- černýite (Cu₂CdSnS₄): r2SCAN+rVV10 formation energy -0.53 eV per atom
- Sr₄Pd₅Zn₃ [P-6m2]: r²SCAN formation energy -0.56 eV per atom